[DFT (r2SCAN)] Hf3 Pt3 Sb4 [I-43d]: density = 12.88 g/cm³, energy above competing phases = 105 meV/atom, cohesive energy = 5.43 eV/atom
[DFT (r2SCAN)] Al3 Mn4 Ni2 [I4/mmm]: density = 5.98 g/cm³, energy above competing phases = 29 meV/atom, cohesive energy = 4.02 eV/atom, states at Fermi level = 0.53 per eV per atom
[DFT (r2SCAN)] Al1 As3 Hf1 O12 Tl2 [P213]: density = 6.37 g/cm³, energy above competing phases = -8 meV/atom, cohesive energy = 4.94 eV/atom
[DFT (r2SCAN)] Ga4 Ge6 Os8 Sn3 [C2/c]: density = 12.88 g/cm³, energy above competing phases = 82 meV/atom, cohesive energy = 5.23 eV/atom
[r²SCAN+rVV10] luzonite-type In3GaAs4 [P-43m]: density = 5.56 g/cm³, energy above competing phases = 15 meV/atom, cohesive energy = 3.27 eV/atom
[r²SCAN+rVV10] ordered Mg0.5Zn2.5As2 [I41cd]: density = 5.25 g/cm³, energy above competing phases = 21 meV/atom, cohesive energy = 2.54 eV/atom
[r²SCAN+rVV10] ordered GaTe0.5Se0.5 [P63mc]: density = 5.23 g/cm³, energy above competing phases = 32 meV/atom, cohesive energy = 3.33 eV/atom
[DFT (r2SCAN)] Al1 Ga1 Os2 Ru1 Si3 [P-1]: density = 9.71 g/cm³, energy above competing phases = 19 meV/atom, cohesive energy = 5.89 eV/atom
[r²SCAN+rVV10] As7 In1 Se12 [Pmc21]: density = 5.19 g/cm³, energy above competing phases = 52 meV/atom, cohesive energy = 2.98 eV/atom
[DFT (r2SCAN)] MoOF4 [P4/n]: density = 3.62 g/cm³, energy above competing phases = 8 meV/atom, cohesive energy = 4.61 eV/atom
[DFT (r2SCAN)] Ca1 N2 Ta1 [R-3m]: density = 8.59 g/cm³, energy above competing phases = 20 meV/atom, states at Fermi level = 0.31 per eV per atom
[DFT (r2SCAN)] Be3 Cu12 Si4 [I-43d]: density = 7.05 g/cm³, energy above competing phases = 33 meV/atom, cohesive energy = 4.10 eV/atom, states at Fermi level = 0.16 per eV per atom